Q: What does HSE give for trigonal InSnCrCl₆ (P3) (+4.5% shear strain between [1-100] and [11-20])?
A: The magnetic moment is 0.33 μB/atom.

Task: estimate the GGA-PBEsol result for Ti4CoCu8Al3 (P4/mmm) (at 12 GPa).
Answer: magnetic moment 0.18 μB/atom

Q: What does HSE give for rhombohedral Tl₄MnSnF₁₂ (R3̄m)?
A: The magnetic moment is 0.17 μB/atom.

Q: What does rSCAN give for Co3Cu (P-6m2)?
A: The magnetic moment is 1.31 μB/atom.